Calculated properties

formula  system  method  remark  layer-resolved CBM weight (layer 5, numbered bottom to top) [%]  layer-resolved CBM weight (layer 6, numbered bottom to top) [%]
6-layer WS₂ (AbA/CaC/BcB/CaC/AbA/BcB stacking)  site letters run upward through the stack, cations lowercase and anions uppercase  HSE06 on r2SCAN+rVV10 geometries  not checked against measurements  0.00  0.00